clean W(110) vs. amorphous SiO2 with 4.1 OH/nm², initial uptake of HfCl4 after the inhibitor 1-hexyne (100 Pa; a layer with a one-molecule gap in each cell wherever it stays), at 10 Pa precursor by transition-state theory on r²SCAN+rVV10 (no better than guessing on published processes) (remark: this method missed its lab check on sticking probabilities; first steps on ideal surfaces, not a film's selectivity; one patch of a glass that a learned potential made; the slab has a lower form; this approach missed its lab check on selectivity; uptake on W(110) is rough) → orders of magnitude by which uptake on W(110) is faster than on SiO2 at 150 °C -15.4